Simulation summary

* vacant O site with 2 additional H near the a-SiO₂/a-InGaZnO₄ interface (model #2), 1.2 Å into the amorphous InGaZnO4 from interface 1: r²SCAN (remark: one site in one model; the defect moves or rebonds away from this site; an unsure charge correction; a lower structure may be missing; the passivant doesn't stay bonded at the defect; not checked against measurements) binding energy (positive if bound) relative to 2 separate atoms of interstitial H 5.0 Å into the amorphous InGaZnO4 (Fermi level at the VBM of amorphous InGaZnO4) -0.25 eV, binding energy (positive if bound) relative to 2 separate atoms of interstitial H 5.0 Å into the amorphous InGaZnO4 (Fermi level at mid-gap of amorphous InGaZnO4) -0.25 eV, binding energy (positive if bound) relative to 2 separate atoms of interstitial H 5.0 Å into the amorphous InGaZnO4 (Fermi level at the CBM of amorphous InGaZnO4) -0.25 eV